Computed values

Formula, Space group, System, Functional, Result
tetragonal FeUAs₂, P4/nmm, +1% uniaxial strain along [100], LDA, magnetic moment per atom 0.00 Bohr magnetons per atom
hexagonal ZnBaSi, P6₃/mmc, -, r²SCAN, density of states N(E) averaged over approximately E_F ± 0.2 eV 0.231 states/eV per atom
orthorhombic Pd₃Co₃Fe, Imm2, at 4 GPa, LDA, magnetic moment per atom 1.27 Bohr magnetons per atom
Pd3Te8, R-3, at 4 GPa, r²SCAN, unit-cell edge length a 9.312 angstrom; c-axis length 10.66 angstrom; crystal density 8.337 g/cm3; average distance from each atom to its closest neighbor 2.665 angstrom; shortest Te–neighbor distance in the first coordination shell 2.654 angstrom; largest Te–ligand distance in the first coordination shell 3.126 angstrom
rhombohedral YNaSSe, R3m, -, HSE06+BSE, electron–hole binding energy of the lowest direct excitonic state 0.519 eV; first bright exciton energy E_X 3.229 eV; index of refraction at 589 nm (excitons included) 2.666
Sr3PtIn3Sn2, P-62m, -, r²SCAN, average volume per atom 27.8 A^3/atom
rhombohedral PtRb₄As₂, R3̄m, at 1.5 GPa, vdW-DF3-opt2, average volume per atom 36.1 A^3/atom
orthorhombic SnNi₃, Pmmn, -, rSCAN, density of states N(E) averaged over approximately E_F ± 0.2 eV 0.608 states/eV per atom
trigonal NiKO₆I, P312, +2.4% uniaxial strain along [0001], vdW-DF-C09, CBM effective mass 2.90 m_0
monoclinic HfZrSe₂Te₂, P2/m, -, rVV10, K_0 30 GPa
cubic UKO₃, Pm3̄m, -, r2SCANh, average volume per atom 15.8 A^3/atom
tetragonal Rb₂TeCl₄Br₂, I4/mmm, -1.6% uniaxial strain along [110], r²SCAN, average volume per atom 31.9 A^3/atom